clean Pt(111), surface Pt atom (bonded to 9 Pt, and to Mo of the adsorbate; 0.1 Å above the adsorbate-free surface's top heavy atom; one of 2 alike) beside the adsorbed product of the step MoO2Cl2 → MoOCl2* + O*, coverage = 0.94/nm2
functional: r2SCAN ΔSCF on r2SCAN+rVV10 geometries
remark: its lab check passed, but had no case like this; the program warned about the relaxation's electronic state; the product may have lower forms
Pt 4f7/2 XPS peak position on a Fermi-referenced binding-energy scale calibrated with one measured line: 71.33 eV
ΔE_B(Pt 4f7/2) relative to the substrate line: 0.27 eV
initial-state Pt 4f7/2 chemical shift referenced to the substrate signal: -0.01 eV
ΔBE_final(Pt 4f7/2) vs. substrate peak: 0.28 eV

clean W(110), Pt atom (in C8H13Pt; bonded to 4 C, and to 4 W of the surface) of reacted Pt(MeCp)Me3 (split into C8H13Pt (on W) and CH3 (on W)), coverage = 0.88/nm2
functional: r2SCAN ΔSCF on r2SCAN+rVV10 geometries
remark: its lab check passed, but had no case like this; its calibration, in a metal, may not carry over; other products may be lower; less sure for a transition metal in a compound
Pt 4f7/2 XPS peak position on a Fermi-referenced binding-energy scale calibrated with one measured line: 72.60 eV